{"formula": "Si(100)-(2×1):H with one H bonded to each Si of every dimer", "case": "band of the antisymmetric Mo-O stretch of O bonded to Mo (one mode per cell) at the reacting site after the step Si-H* + MoO2Cl2 → Si-MoO2Cl* + HCl, A_cell = 1.2 nm²", "xc": "r²SCAN+rVV10", "remark": "the product may have lower forms", "mean internuclear distance r of the bonds taking part in the stretch [Å]": 1.690, "longitudinal Cartesian force constant between the bonded atoms [eV/Å²]": 48.0}
{"formula": "amorphous SiO2 with 4.1 OH per nm²", "case": "band of the Si-O stretch of OH bonded to Si (mixed with the motion of the slab's own bonds; the lower in wavenumber of 2 such; one mode per cell) at the reacting site before the step O-H* + O-Hf(C5H5)(NMe2)2* → (O)2Hf(C5H5)(NMe2)* + HNMe2 (earlier: HfCp(NMe2)3 binds at O-H and loses NMe2 as HNMe2), 1.5 nm² cell", "xc": "r²SCAN+rVV10", "remark": "one small patch, and a learned potential made the glass", "mean internuclear distance r of the bonds taking part in the stretch [Å]": 1.633, "longitudinal Cartesian force constant between the bonded atoms [eV/Å²]": 25.1, "relative contribution of the named vibration to the band [%]": 62}